{"formula": "Y₅ZrAs₆", "sg": "C2/m", "xc": "DFT (r2SCAN)", "Bader partial charge averaged over Y sites [e]": 1.80, "Bader partial charge averaged over Zr sites [e]": 1.82, "Bader partial charge averaged over As sites [e]": -1.80}
{"formula": "La3Ag4Sn2Ge2", "sg": "Immm", "xc": "DFT (r2SCAN)", "partial DOS of La 5d states at E_F per eV and La atom": 0.43, "partial DOS of La 4f states at E_F per eV and La atom": 0.048, "partial DOS of Ag 4d states at E_F per eV and Ag atom": 0.049, "partial DOS of Sn 5s states at E_F per eV and Sn atom": 0.016, "partial DOS of Sn 5p states at E_F per eV and Sn atom": 0.34, "partial DOS of Ge 4s states at E_F per eV and Ge atom": 0.008}
{"formula": "BaCaRhGa", "sg": "R3m", "xc": "r2SCAN+rVV10", "plasma frequency ω_p [eV]": 2.78, "r.m.s. Fermi speed [×10⁵ m/s]": 3.78, "ρ_0 × λ [×10⁻¹⁶ Ω m²]": 25.4, "ω_p,min [eV]": 2.41, "largest principal value of ω_p [eV]": 2.95, "figure of merit ρλ along the optimal transport axis [×10⁻¹⁶ Ω m²]": 23.3}
{"formula": "ScSbO₄", "sg": "P2₁/c", "xc": "DFT (r2SCAN)", "shear modulus [GPa]": 103, "elastic modulus [GPa]": 263, "transverse contraction ratio": 0.28, "D_calc [g/cc]": 5.40, "bulk modulus −V(∂P/∂V) [GPa]": 193, "universal anisotropy index A^U": 1.4}
{"formula": "LaAuOSe", "sg": "P2₁", "xc": "r2SCAN+rVV10", "m*_h,b [m_0]": 0.77, "hole effective mass along the a axis [m_0]": 0.85, "hole effective mass m_h* normal to the (001) plane [m_0]": 45}
{"formula": "SrFeCoGe₂", "sg": "I4̄m2", "xc": "DFT (r2SCAN)", "atomic volume [Å³/atom]": 18.4}
{"formula": "BaSrSeF₂", "sg": "P4mm", "xc": "r2SCAN+rVV10", "effective mass of electrons [m_0]": 0.50}
{"formula": "Mg₂VO₄", "sg": "I4₁/amd", "xc": "r2SCAN+U", "valence-band effective DOS at 300 K [cm⁻³]": 1.8e+20, "energy offset ΔE to the next same-spin valence band [eV]": 0.00, "energy separation between the spin-up and spin-down valence-band maxima [eV]": 2.66}
{"formula": "Cr₂MnFe", "sg": "Pmmm", "xc": "DFT (r2SCAN)", "imaginary part of the dielectric constant due to interband transitions at 3 eV": 29, "imaginary part of the dielectric constant due to interband transitions at 5 eV": 9.2}
{"formula": "La₄ZnAl₃", "sg": "P4/mmm", "xc": "DFT (r2SCAN)", "average imaginary part of the interband relative permittivity (800–2500 nm)": 34}
{"formula": "Cs₂NaMoCl₆ double perovskite", "xc": "r2SCAN+U+rVV10", "energy above the convex hull [meV per atom]": 0.0, "D_calc [g/cc]": 3.56}
{"formula": "Sc₅ZnIn₃", "sg": "P6₃/mcm", "xc": "DFT (r2SCAN)", "reflectance at a wavelength of 450 nm [%]": 39, "reflectance at a wavelength of 550 nm [%]": 46, "reflectance at a wavelength of 633 nm [%]": 54, "reflectance at a wavelength of 650 nm [%]": 55}
{"formula": "Tl₂Ni₃S₄", "sg": "Fmmm", "xc": "DFT (r2SCAN)", "effective mass of electrons [m_0]": 0.63}
{"formula": "half-Heusler TaRhSn", "xc": "r2SCAN shifted to the HSE06 gap", "refractive index n (λ → ∞)": 4.11, "optical dielectric constant": 16.9, "n(589 nm)": 5.44, "direct-transition absorption onset at α = 1 × 10⁴ cm⁻¹ [eV]": 2.09, "calculated E_onset − E_g [eV]": 0.47, "direct-transition absorption onset at α = 10 × 10⁴ cm⁻¹ [eV]": 2.35}
{"formula": "Zr₂NbPd₉", "sg": "P4/mmm", "xc": "DFT (r2SCAN)", "magnetic moment [Bohr magnetons per atom]": 0.10}
{"formula": "RbGaSbH", "sg": "P3m1", "xc": "r2SCAN+rVV10", "electron density-of-states effective mass [m_0]": 0.13, "N_C (300 K) [cm⁻³]": 1.1e+18, "energy separation between the two lowest conduction bands [eV]": 2.35, "effective mass of a hole (m*_h) [m_0]": 0.40, "hole DOS mass m_dh [m_0]": 1.3, "valence-band effective DOS at 300 K [cm⁻³]": 3.6e+19}